First-principles data

Q: What does r²SCAN+rVV10 give for the band of the bend of OH bonded to Si (the 3rd highest in wavenumber of 3 such; 3 modes per cell) at the reacting site after the step O-H* + Hf(OMe)4 → O-Hf(OMe)3* + MeOH on α-cristobalite SiO2(101) with 4.9 single silanols per nm² (1.6 nm² cell) (remark: such values missed their lab check in r2SCAN+rVV10; the product may have lower forms)?
A: The intensity-weighted mean harmonic frequency is 904 cm^-1 and the harmonic frequency of the deuterated isotopologue (D replacing H) is 679 cm^-1.

Q: What does r²SCAN+rVV10 give for the band of the wag of SiH2 bonded to two Si (one mode per cell) at the reacting site before the step SiH2* → Si* + H2(g) (bridging the two atoms of one dimer (Si and Si)) on otherwise adsorbate-free Si(001)(2×1) (simulation cell of 2.4 nm²)?
A: The vibrational frequency in the harmonic approximation is 569 cm^-1.